Crystal & Symmetry & Case & Method & Remark & Result \\
\hline
CrVO4-type AlPO$_{4}$ & - & substitutional tin on the phosphorus site, 1 in 8 & vdW-DF2 & - & M$_{tot}$ per cell 1.001 μ_B; largest local magnetic moment (spin contribution) 0.264 μ_B \\
SnNb2MoS8 & P3m1 & Bi substituting for Nb (site 2 of 2), 1 in 6 & HSE06+D3(BJ) & doubtful & M$_{tot}$ per cell 3.813 μ_B \\